According to CCSD(T)//ωB97X-D3(BJ), gas-phase negative ion formation via e⁻ + CoBr(CO)$_2$ → Co(CO)$_2$ + Br⁻ (remark: not checked against measurements) has a 0 K thermochemical limit for the reaction of -0.14 eV.
At the B2GP-PLYP-D3(BJ)//ωB97X-D3(BJ) level, the gas-phase dissociative ionization e⁻ + Ni(OH)(acac) → Ni(acac) + OH⁺ + 2 e⁻ (acac: acetylacetonato) (remark: not checked against measurements) shows a 0 K thermochemical limit for the reaction of 16.00 eV.
According to B2GP-PLYP-D3(BJ)//ωB97X-D3(BJ), the gas-phase dissociative ionization e⁻ + ZnCpEt → ZnEt + Cp⁺ + 2 e⁻ (remark: not checked against measurements) has a 0 K thermochemical limit for the reaction of 11.24 eV.
At the CCSD(T)//ωB97X-D3(BJ) level, the gas-phase EI fragmentation CoF$_4$ + e⁻ → [CoF$_3$]⁺ + F + 2e⁻ (remark: not checked against measurements; some of this molecule's thresholds have a large triples correction; a ground state's spin is unsure) shows a 0 K thermochemical limit for the reaction of 15.03 eV.
At the B2GP-PLYP-D3(BJ)//ωB97X-D3(BJ) level, the gas-phase DEA reaction WBr5 + e⁻ → WBr4 + Br⁻ (remark: not checked against measurements) shows a 0 K thermochemical limit for the reaction of -0.96 eV.
At the CCSD(T)//ωB97X-D3(BJ) level, dissociative ionization of gaseous BCl$_3$(NH$_3$) into BCl$_2$(NH$_3$) + Cl⁺ + 2 e⁻ by electron impact (remark: not checked against measurements) shows a 0 K thermochemical limit for the reaction of 17.87 eV.
At the B2GP-PLYP-D3(BJ)//ωB97X-D3(BJ) level, the reaction Ru(CO)$_4$(PH$_3$)(g) + e⁻ → Ru(CO)$_3$(PH$_3$)⁻(g) + CO(g) (remark: not checked against measurements) shows a 0 K thermochemical limit for the reaction of -0.07 eV.
At the r²SCAN-D4//ωB97X-D3(BJ) level, the gas-phase DEA reaction SiHFI$_2$ + e⁻ → SiHI$_2$⁻ + F (remark: not checked against measurements) shows a 0 K thermochemical limit for the reaction of 3.55 eV.
According to PBE0-D3(BJ)//ωB97X-D3(BJ), the gas-phase ion-pair formation e⁻ + Si(vinyl)Cl3 → Si(vinyl)Cl2⁺ + Cl⁻ + e⁻ (remark: not checked against measurements) has a 0 K thermochemical limit for the reaction of 8.27 eV.
According to r²SCAN-D4//ωB97X-D3(BJ), electron-impact ion-pair formation of C⁺ and O⁻ from gas-phase CO (remark: not checked against measurements) has a 0 K thermochemical limit for the reaction of 21.09 eV.
At the B2GP-PLYP-D3(BJ)//ωB97X-D3(BJ) level, the dipolar dissociation (DD) channel e⁻ + SnHBr → H⁻ + [SnBr]⁺ + e⁻ (gas phase) (remark: not checked against measurements) shows a 0 K thermochemical limit for the reaction of 8.94 eV.
According to PBE0-D3(BJ)//ωB97X-D3(BJ), the gas-phase dissociative ionization e⁻ + LaH(OMe)2 → La(OMe)2⁺ + H + 2 e⁻ (remark: not checked against measurements) has a 0 K thermochemical limit for the reaction of 7.46 eV.
At the ωB97M-V//ωB97X-D3(BJ) level, the gas-phase ion-pair formation e⁻ + SbH2(NEtMe) → SbH(NEtMe)⁺ + H⁻ + e⁻ (remark: not checked against measurements) shows a 0 K thermochemical limit for the reaction of 8.55 eV.
At the PBE0-D3(BJ)//ωB97X-D3(BJ) level, the dipolar dissociation (DD) channel e⁻ + PtCl$_2$ → Cl⁻ + [PtCl]⁺ + e⁻ (gas phase) (remark: not checked against measurements) shows a 0 K thermochemical limit for the reaction of 9.60 eV.
At the PBE0-D3(BJ)//ωB97X-D3(BJ) level, the gas-phase dissociative electron attachment e⁻ + SiFClBr2 → SiFBr2 + Cl⁻ (remark: not checked against measurements) shows a 0 K thermochemical limit for the reaction of 1.04 eV.
According to B2GP-PLYP-D3(BJ)//ωB97X-D3(BJ), the gas-phase dissociative ionization e⁻ + TeOCl → TeO⁺ + Cl + 2 e⁻ (remark: not checked against measurements) has a 0 K thermochemical limit for the reaction of 11.55 eV.
At the ωB97M-V//ωB97X-D3(BJ) level, the gas-phase ion-pair formation e⁻ + GeHEt2 → GeHEt⁻ + C2H5⁺ + e⁻ (remark: not checked against measurements) shows a 0 K thermochemical limit for the reaction of 9.14 eV.
At the r²SCAN-D4//ωB97X-D3(BJ) level, the dissociative (e,2e) ionization of gas-phase NbCl$_4$(NCO) to NCO⁺ and neutral NbCl$_4$ (remark: not checked against measurements) shows a 0 K thermochemical limit for the reaction of 15.04 eV.
At the ωB97M-V//ωB97X-D3(BJ) level, the gas-phase dissociative ionization e⁻ + GeH(CF3) → Ge(CF3)⁺ (rearranged) + H + 2 e⁻ (remark: not checked against measurements) shows a 0 K thermochemical limit for the reaction of 10.09 eV.
At the B2GP-PLYP-D3(BJ)//ωB97X-D3(BJ) level, Cl⁻ loss from gaseous InCl$_3$(thf) upon electron attachment to leave InCl$_2$(thf) (thf: tetrahydrofuran) (remark: not checked against measurements) shows a 0 K thermochemical limit for the reaction of 0.45 eV.
At the B2GP-PLYP-D3(BJ)//ωB97X-D3(BJ) level, the gas-phase dissociative electron attachment e⁻ + HNMe2 → NMe2 + H⁻ (parent molecule: dimethylamine) (remark: not checked against measurements) shows a 0 K thermochemical limit for the reaction of 3.36 eV.
At the CCSD(T)//ωB97X-D3(BJ) level, the reaction Y(SH)$_2$(g) + e⁻ → Y(SH)⁻(g) + SH(g) (remark: not checked against measurements) shows a 0 K thermochemical limit for the reaction of 2.93 eV.
At the r²SCAN-D4//ωB97X-D3(BJ) level, the gas-phase dissociative ionization e⁻ + GeMe3(NCO) → GeMe2(NCO) + CH3⁺ + 2 e⁻ (remark: not checked against measurements) shows a 0 K thermochemical limit for the reaction of 13.29 eV.
According to B2GP-PLYP-D3(BJ)//ωB97X-D3(BJ), the gas-phase dissociative electron attachment e⁻ + Nb(OEt)3 → Nb(OEt)2 + OEt⁻ (remark: not checked against measurements) has a 0 K thermochemical limit for the reaction of 2.66 eV.
At the PBE0-D3(BJ)//ωB97X-D3(BJ) level, dissociative ionization of gaseous NbF$_2$Cl$_3$ into NbF$_2$Cl$_2$ + Cl⁺ + 2 e⁻ by electron impact (remark: not checked against measurements) shows a 0 K thermochemical limit for the reaction of 16.18 eV.
According to B2GP-PLYP-D3(BJ)//ωB97X-D3(BJ), dissociative electron capture by Sn(GeH$_3$)Cl$_3$ in the gas phase giving SnCl$_3$ + GeH$_3$⁻ (remark: not checked against measurements) has a 0 K thermochemical limit for the reaction of 1.21 eV.
According to PBE0-D3(BJ)//ωB97X-D3(BJ), the gas-phase dissociative ionization e⁻ + HfH(NMe2)3 → HfH(NMe2)2⁺ + NMe2 + 2 e⁻ (remark: not checked against measurements) has a 0 K thermochemical limit for the reaction of 9.84 eV.
According to PBE0-D3(BJ)//ωB97X-D3(BJ), the Nb(NH$_2$)$_4$⁺ + NH$_2$⁻ channel in the electron-impact ion-pair dissociation of gas-phase Nb(NH$_2$)$_5$ (remark: not checked against measurements) has a 0 K thermochemical limit for the reaction of 7.72 eV.
According to PBE0-D3(BJ)//ωB97X-D3(BJ), the gas-phase EI fragmentation WO$_3$ + e⁻ → [WO$_2$]⁺ + O + 2e⁻ (remark: not checked against measurements) has a 0 K thermochemical limit for the reaction of 14.80 eV.
According to r²SCAN-D4//ωB97X-D3(BJ), dissociative ionization of gaseous C$_2$HCl$_3$ into CCl$_2$CCl + H⁺ + 2 e⁻ by electron impact (parent molecule: trichloroethylene) has a 0 K thermochemical limit for the reaction of 18.06 eV.
At the CCSD(T)//ωB97X-D3(BJ) level, dissociative electron capture by Mo(NH$_2$)$_2$ in the gas phase giving Mo(NH$_2$) + NH$_2$⁻ (remark: not checked against measurements; a structure keeps a stray imaginary mode) shows a 0 K thermochemical limit for the reaction of 2.97 eV.
According to B2GP-PLYP-D3(BJ)//ωB97X-D3(BJ), the gas-phase ion-pair formation e⁻ + SiMe3(OMe) → SiMe2(OMe)⁺ + CH3⁻ + e⁻ (remark: not checked against measurements) has a 0 K thermochemical limit for the reaction of 9.85 eV.